{"compound": "GaGeTe", "space_group": "R-3m", "method": "hybrid DFT (HSE06)", "calculated lowest direct bandgap [eV]": 0.89, "calculated band-gap energy (incl. SOC) [eV]": 0.80}
{"compound": "Ca3PBr3(100) surface", "space_group": "No. 221", "method": "r2SCAN+rVV10", "surface energy γ [J/m²]": 0.44}